At the transition-state theory on rev-vdW-DF2//r2SCAN+rVV10 level, the reaction RuCpEt(CO)2 → Ru(C5H5)Et(CO)* + CO* (RuCpEt(CO)2 = dicarbonyl(cyclopentadienyl)(ethyl)ruthenium) at a full inhibitor layer of butanethiol (bound by BuSH → C4H9S* + ½ H2; 5.7 per nm²) on pristine Ru(0001) (surface cell area 1.57 nm², p = 10 Pa) (remark: not checked against measurements; a structure isn't fully relaxed; a surface atom is drawn up, over an unknown barrier; from a constrained structure, not a true saddle; the inhibitors move aside, over an unknown barrier; with estimated vibrations) shows a log10 of the rate constant of the reaction from the adsorbed state in s⁻¹ (250 °C) of -42.5.
According to transition-state theory on rev-vdW-DF2//r2SCAN+rVV10, the reaction C3H9Si* + H2 → C3H10Si + H* at a full inhibitor layer of hexamethyldisilazane (bound by SiMe3(NHSiMe3) + H* → SiC3H9* + SiC3H11N; 2.7 per nm²) on amorphous Al2O3 with 7.2 OH per 100 Å² of surface (surface cell area 1.11 nm², p = 10 Pa) (remark: r2SCAN+rVV10 missed its lab check on layers' densities and losses; one patch of a glass that a learned potential made; the slab has a lower form; with estimated vibrations) has a log10 of the rate constant of the reaction from the adsorbed state in s⁻¹ (250 °C) of -11.0.